Calculated properties

Task: estimate the r2SCAN+rVV10 result for RbLaTi2O6 (Pm-3m).
Answer: net spin moment 0.00 Bohr magnetons per atom

Q: What does r2SCAN+rVV10 give for VF5 (P1)?
A: The net spin moment is 0.00 Bohr magnetons per atom.

Q: What does DFT-r2SCAN give for NaAg16Hg6TcSi8O32 (C2) (remark: the magnetic order is undecided)?
A: The net spin moment is 0.06 Bohr magnetons per atom.

Q: What does r2SCAN+rVV10 give for Bi2Mg15Te12 (R-3)?
A: The net spin moment is 0.00 Bohr magnetons per atom.

Task: estimate the optB86b-vdW result for BSCl (Pnma).
Answer: net spin moment 0.00 Bohr magnetons per atom

Task: estimate the DFT-r2SCAN result for BaGdMg8O16Sr6 (Pm, monoclinic).
Answer: net spin moment 0.00 Bohr magnetons per atom

Task: estimate the r2SCAN+rVV10 result for AsHf2InTe2 (P-3m1, trigonal).
Answer: net spin moment 0.00 Bohr magnetons per atom

Task: estimate the DFT-r2SCAN result for bixbyite-type N2OZr2 (Ibca, orthorhombic).
Answer: net spin moment 0.00 Bohr magnetons per atom